DFT results

At the HSE06 level, BaTa2O6 [P-31m, #162] shows a min. optical phonon freq. at Γ (imag. as negative) of 34.04 1/cm.
At the r2SCAN level, ScAlN2 [P-4m2] (+2% biaxial strain in the (001) plane, other dimensions held) shows an average distance from each atom to its closest neighbor of 1.997 angstrom, a shortest bond length from Sc to its first coordination sphere of 2.107 angstrom and a maximum first-shell bond length around scandium of 2.107 angstrom.